Q: What does HSE06 on r2SCAN geometries give for an O atom (bonded to 1 In, 1 Ga and 1 Zn; 2.38 Å from the defect) at an O vacancy holding two H (charge +2; as one H on metal and a hydroxyl; the missing O was bonded to 2 In, 1 Ga and 1 Zn; nearest metals Zn at 2.0 Å, In at 2.2 Å, In at 2.3 Å, Ga at 2.5 Å and In at 3.4 Å) in amorphous In-Ga-Zn oxide (In:Ga:Zn = 1:2:1) (remark: such values missed their lab check; a learned potential made the glass; the sign means little, as η is near 1)?
A: The electric quadrupole coupling constant C_Q of the O-17 nucleus is -4.15 MHz.

Q: What does r2SCAN give for an NbOI2-type monolayer of TaOFCl (Cl and F on alternate bridges, with the metals paired across Cl) (relaxed from a polar start) (remark: not checked against measurements; it has no polar well)?
A: The lattice constant along the metal–oxygen chains is 3.832 angstrom, the lattice constant along the direction of the halogen bridges is 6.208 angstrom, the distance between the top and bottom atomic planes is 3.91 angstrom and the ΔdM–M, long minus short metal–metal distance across the halogen bridges is 0.447 angstrom.

Q: What does PBEsol give for titanium aluminide (P4/mmm) (L1₀ lattice, sheared in the [11-2] direction on the (111) plane, remaining stresses relaxed) (remark: the same calculation in r2SCAN missed its lab check; in r2SCAN an instability sets in before the peak)?
A: The theoretical strength in shear τth (first local maximum of the Cauchy stress) is 5.71 GPa.

Task: estimate the RPBE on r2SCAN geometries result for the recoil ejection of Cl from the surface of (111)-oriented copper with 18.2 × 10¹⁴ chlorine atoms/cm² added to its bare surface (outermost Cl atom with 2 Cl-Cu bonds to the surface, recoil along the outward surface normal, 0.66 nm² cell, 0 K) (remark: the same calculation in r2SCAN missed its lab check on differences between elements' cohesive energies).
Answer: E_removal (neutral Cl to infinite separation, unrelaxed) 3.27 eV

Q: What does ωB97M-V//r2SCAN+rVV10 give for the reaction Zn* + 2 F* + 2 SiBr4(g) → ZnBr2(g) + 2 SiFBr3(g) at the added Zn atom (originally bonded to 5 F) on ZnF2(110) with a single extra ZnF2 formula unit (periodic surface cell, 1.65 nm² in area) (remark: r2SCAN+rVV10 missed its lab check on which materials etch)?
A: The overall ΔE per removed atom is -0.37 eV.

Task: estimate the PBEsol result for Cl substituting for Ir at the coincidence interface of IrAl(110) with O-terminated α-quartz SiO2(0001) (one solute atom per 1.27 nm², matched at 10:6 surface cells, rotated by 0°, SiO2 strained by 1.4% and -0.6%) (remark: not checked against measurements; an idealized interface, with no sites tried inside the SiO2; the partner has distorted; the solute relaxes over 1 Å off that site).
Answer: solute segregation energy to the energetically preferred site from a substitutional site in bulk IrAl (negative if bound) -4.91 eV

Task: estimate the r2SCAN result for S on O's site next to a vacancy of O in rhombohedral LaAlO3 (R-3c) (in the lowest form on its migration path) (remark: rough, as the host's stress is far from linear; a rival form or path lies close; not checked against measurements).
Answer: V_rel (q = +2, EF = VBM) 16.6 Å^3 and Ω_rel for q = +2 with EF at the conduction-band minimum 14.7 Å^3

Task: estimate the r2SCAN result for near-interface C_O plus H in an a-Al2O3/a-InGaZnO4 stack (1.2 Å into the a-InGaZnO4 from interface 1) (remark: one site in one model; one charge is only metastable; the glass itself may hold the carrier; the passivant doesn't stay bonded at the defect; includes a wider rearrangement of the stack; its depth differs with its charge; the same calculation in HSE06 missed its lab check).
Answer: thermodynamic charge-state transition energy (+5/+1) measured from the valence band top of amorphous InGaZnO4 2.18 eV and thermodynamic charge-state transition energy (+1/-1) measured from the valence band top of amorphous InGaZnO4 2.37 eV